Computed values

Compound  Symmetry  System  Functional  Remark  Total spin moment m$_{s}$ of the cell [μ_B]  Maximum local spin moment [μ_B]
ordered Zr$_{0.5}$Ti$_{0.5}$Se$_{0.5}$Te$_{1.5}$  Pm  substitutional Fe on the Ti site, x_Fe = 12.5%  HSE06  -  3.3  3.425
Cu$_{2}$SiS$_{3}$  Cm  substitutional Cl on the S site (next to 3 Cu and 1 Si), 1 of 18 replaced  r²SCAN  -  1  0.205
KAlC$_{2}$O$_{6}$  R$\bar{3}$  substitutional N on the O site, x_N = 16.7%  TASK  -  0.999  0.658
Ca$_{4}$IrO$_{6}$  R$\bar{3}$c  substitutional Mg on the Ca site (6-fold site), 1 of 16 replaced  TASK  -  4  0.633
Mg$_{3}$VO$_{4}$  Cmmm  substitutional Cr on the vanadium site, 1 of 4 replaced  PBEsol  -  1  3.115
Cr$_{2}$InS$_{4}$  I4$_{1}$/amd  substitutional Mo on the Cr site, 1 of 8 replaced  HSE06  -  25.25  3.210
MgCd7O8  P3m1  Cu substituting for Cd (site 2 of 3), 1 in 21  r²SCAN  doubtful: the moment doesn't fit the electron count, so bands are partly filled on this k-mesh  1.239  0.741
triclinic CaSi$_{2}$O$_{5}$  -  substitutional Fe on the Si site (site 5 of 5), 1 of 8 replaced  MS1  -  4  3.233
Ga$_{3}$AlN$_{3}$P  Pm  neutral interstitial N, cell size N$_{atoms}$ = 32  r²SCAN  -  0.926  0.152
SiSe$_{2}$  P2$_{1}$/c  substitutional Cl on the Se site (site 3 of 4), 1 of 32 replaced  LDA  -  1  0.539
MgSO4  I-4  V substituting for S, 1 in 4  r²SCAN  -  1  0.235
RbAuCl$_{4}$  C2/c  substitutional Cd on the Au site, 1 of 6 replaced  PBEsol  -  1  0.176
LiFeSiO$_{4}$  Pc  substitutional Zn on the Li site, 1 of 4 replaced  r²SCAN  -  19  3.800
M-YTaO$_{4}$  -  substitutional Ba on the Ta site, 1 of 4 replaced  AM05  -  3.001  0.466
BaHBr$_{2}$  P2/m  neutral Br vacancy defect (14-fold site), cell size N$_{atoms}$ = 32  SOGGA  -  1  0.022
Ba$_{3}$Ti$_{4}$O$_{9}$  R$\bar{3}$m  neutral Ti vacancy defect (site 1 of 2), cell size N$_{atoms}$ = 32  HSE06  -  4  0.825